Simulation summary

Formula  Symmetry  Case  Theory  Remark  Result
monoclinic Si2GeO6  C2  -  RPBE  doubtful  hole eff. mass (directional harmonic avg.) 3.506 m_e
B20 RuSi  -  (001) biaxial strain, ε = +3%  PET-MAD-S 1.6 (machine-learned potential)  -  atomic volume 13.5 Å³ per atom